First-principles data

Co2NiAg in I4/mmm, tetragonal, (100)-oriented surface, d_slab = 3.6 Å / DFT (r2SCAN) / E_vac − E_F 4.2 eV
Ir2Ni in Pnma, orthorhombic, (001)-oriented surface, d_slab = 15.8 Å / hybrid DFT (HSE06) / E_vac − E_F 5.1 eV
HfPtGe in Pnma, orthorhombic, (001)-oriented surface, d_slab = 11.5 Å / mBEEF (remark: doubtful) / E_vac − E_F 4.3 eV
BaPb3 in R-3m, rhombohedral, (0001)-oriented surface, d_slab = 5.7 Å / DFT (LDA) / E_vac − E_F 3.0 eV
TaAsTe in Immm, orthorhombic, (001)-oriented surface, d_slab = 19.3 Å / BLYP / E_vac − E_F 4.5 eV
MnCoNi2 in I4/mmm, tetragonal, (100)-oriented surface, d_slab = 6.9 Å / N12 / E_vac − E_F 4.3 eV
LuAgSn in P63mc, hexagonal, (10-10)-oriented surface, d_slab = 8.0 Å / DFT (PBEsol) / E_vac − E_F 4.6 eV
Ti2CoZn in P4/mmm, tetragonal, (110)-oriented surface, d_slab = 6.3 Å / r2SCAN+rVV10 / E_vac − E_F 4.4 eV
Sr2CuGa in R3m, rhombohedral, (11-20)-oriented surface, d_slab = 8.7 Å / DFT (PBEsol) / E_vac − E_F 2.9 eV
Sr3PtGa3Ge2 in P-62m, hexagonal, (10-10)-oriented surface, d_slab = 18.6 Å / N12 / E_vac − E_F 2.4 eV
SrRhGa in P4/nmm, (101) surface, 11.2 Å film / r2SCAN+SOC / E_vac − E_F 3.8 eV
ScIrGa in Pnma, (100) surface, 6.3 Å film / DFT (r2SCAN) / E_vac − E_F 3.2 eV
CaCuAl in Pnma, orthorhombic, (100)-oriented surface, d_slab = 14.0 Å / DFT (r2SCAN) / E_vac − E_F 3.9 eV
Ba3LaO4 in I4/mmm, tetragonal, (100)-oriented surface, d_slab = 13.4 Å / N12 / E_vac − E_F 2.2 eV
Ca2RuGa3 in P63/mmc, hexagonal, (10-10)-oriented surface, d_slab = 9.5 Å / hybrid DFT (HSE06) / E_vac − E_F 2.7 eV
WPd12 in Im-3, cubic, (001)-oriented surface, d_slab = 11.0 Å / r2SCAN+SOC / E_vac − E_F 4.9 eV